First-principles data

At the r²SCAN level, TiOsP (P-62m, No. 189) shows an osmium electric field gradient (V_zz) of 3.17 ×10²¹ V/m² and an EFG asymmetry (Os) of 0.34.
At the r²SCAN level, MgHfPt₄Si₂ (Amm2, No. 38) shows a hafnium electric field gradient (V_zz) of 9.82 ×10²¹ V/m² and an EFG asymmetry (Hf) of 0.58.
According to r2SCAN + SOC, MnFeGa (I4mm) has an orbital moment per Mn atom (M ∥ c) of 0.012 μ_B, an orbital moment per Fe atom (M ∥ c) of 0.059 μ_B, an orbital moment per Ga atom (M ∥ c) of -0.003 μ_B, an orbital moment per Mn atom (M ∥ a) of 0.008 μ_B, an orbital moment per Fe atom (M ∥ a) of 0.074 μ_B and an orbital moment per Ga atom (M ∥ a) of -0.002 μ_B.
At the r2SCAN + SOC level, Hf₃Zr₃FeSn₂ (P-62m, No. 189) shows a magnetocrystalline anisotropy constant of 0.59 MJ/m³ and a magnetocrystalline energy of 0.70 meV per magnetic atom.
At the r2SCAN+rVV10 level, an Ir(111) [Fm-3m]/GeO₂(10-11) [P3₁21] stack shows an interface dipole Δ of 0.27 eV.
According to HSE, Cr on Si's site in amorphous HfSiO4 (mean over sites) (remark: this method failed its lab check; a learned potential made the glass) has an effective on-site correlation energy U at charge +1 of 0.79 eV, an effective on-site correlation energy U at charge 0 of 1.75 eV and an effective on-site correlation energy U at charge -1 of 1.56 eV.
According to r2SCAN+rVV10 and r2SCAN, CdBeTe₂ (Pmn2₁, No. 31) has a polaron-renormalized hole effective mass of 0.61 m_e.
According to r²SCAN, the 193Ir Mössbauer effect in Ni₂Ir (I4/mmm, No. 139) has a Mössbauer quadrupole splitting of iridium of 0.54 mm/s, an iridium electric field gradient (V_zz) of 3.52 ×10²¹ V/m² and an EFG asymmetry (Ir) of 0.00.
At the r2SCAN + SOC level, CoPt₃ (Pmmm, No. 47) shows an orbital moment per Co atom (M ∥ c) of 0.060 μ_B.
At the r2SCAN+rVV10 level, the 197Au Mössbauer effect in AuOsBr₆ (C2/m, No. 12) shows a Mössbauer quadrupole splitting of gold of 0.98 mm/s, a gold electric field gradient (V_zz) of 8.06 ×10²¹ V/m² and an EFG asymmetry (Au) of 0.95.
According to r2SCAN + SOC, Mg₂FePt₉ (P4/mmm, No. 123) has an orbital moment per Fe atom (M ∥ c) of 0.060 μ_B and a Fe orbital moment for magnetization along [110] of 0.053 μ_B.
At the r²SCAN level, Ca8Pt2Cu (Cm) shows a platinum electric field gradient (V_zz) of -14.2 ×10²¹ V/m² and an EFG asymmetry (Pt) of 0.20.
At the r²SCAN level, LaGe₃ (Cmcm, No. 63) shows a T_lum (film thickness 10 nm) of 27 %.
According to r²SCAN, CaAu4Ge2 (C2/m) has a modulus of the gold nuclear quadrupole coupling e²Qq/h of 298 MHz and an Au NQR frequency ν_NQR (highest line) of 150 MHz.
According to r2SCAN + SOC, Tl₂FePd₃S₆ (P-3m1, No. 164) has a magnetocrystalline anisotropy constant of 0.026 MJ/m³ and a magnetocrystalline energy of 0.041 meV per magnetic atom.
At the HSE06 + SOC level, hole carriers in NASICON-type PbTi₄(PO₄)₆ shows a S at carrier concentration 1e+18 cm⁻³ and T = 900 K of 791 μV/K, a S at carrier concentration 1e+19 cm⁻³ and T = 900 K of 593 μV/K, a S at carrier concentration 1e+20 cm⁻³ and T = 900 K of 395 μV/K and a S at carrier concentration 1e+21 cm⁻³ and T = 900 K of 204 μV/K.
At the r2SCAN+rVV10 level, ZnIn2TeSe3 (P1) shows a Te a-axis RMS displacement at 298 K of 0.115 Å, a root-mean-square displacement of tellurium atoms along b at 298 K of 0.110 Å, a √⟨u_c²⟩ of Te at 298 K of 0.116 Å, a Se a-axis RMS displacement at 298 K of 0.115 Å, a root-mean-square displacement of selenium atoms along b at 298 K of 0.116 Å and a √⟨u_c²⟩ of Se at 298 K of 0.111 Å.
According to r²SCAN, the 193Ir Mössbauer effect in VMoIr₂ (P4/mmm, No. 123) has a Mössbauer quadrupole splitting of iridium of 0.83 mm/s, an iridium electric field gradient (V_zz) of 5.10 ×10²¹ V/m² and an EFG asymmetry (Ir) of 0.62.
At the r²SCAN level, the 193Ir Mössbauer effect in Ni₁₄IrSn (Amm2, No. 38) shows a Mössbauer quadrupole splitting of iridium of 1.00 mm/s, an iridium electric field gradient (V_zz) of 5.73 ×10²¹ V/m² and an EFG asymmetry (Ir) of 0.91.
At the HSE06 + SOC level, CB electrons in α-Mg₂V₂O₇ (remark: The electrons are so heavy that they may hop rather than move in bands, which the calculation assumes) shows a maximum power factor divided by relaxation time at 300 K of 3.5 ×10¹⁰ W/(m K² s), a maximum power factor divided by relaxation time at 600 K of 3.7 ×10¹⁰ W/(m K² s) and a maximum power factor divided by relaxation time at 900 K of 3.6 ×10¹⁰ W/(m K² s).
According to r2SCAN shifted to the HSE06 gap, NaFeVS₃ (P2₁/m, No. 11) has a calculated absorption onset energy minus bandgap of 0.07 eV, an energy at which direct absorption first reaches 10 per micrometre of 2.09 eV, a direct optical absorption coefficient α at λ = 589 nm of 12 per μm and an ideal solar cell efficiency η (thickness L = 0.5 μm, direct absorption) of 27.6 %.
At the HSE level, a defect pair of nitrogen substituting for oxygen and strontium substituting for lanthanum in rhombohedral LaAlO₃ (remark: shallow levels aren't counted) shows a minimum stable charge of -2 e.
According to r2SCAN with HSE06 band edges, aluminum substituting for germanium in scheelite-type ZrGeO₄ (at the chemical potential limit most favorable to the defect) has an E_form (E_F at midgap) of 0.10 eV.
At the r²SCAN level, the 197Au Mössbauer effect in Nb₂RhAu (P4/mmm, No. 123) shows a Mössbauer quadrupole splitting of gold of -2.45 mm/s, a gold electric field gradient (V_zz) of -23.1 ×10²¹ V/m² and an EFG asymmetry (Au) of 0.00.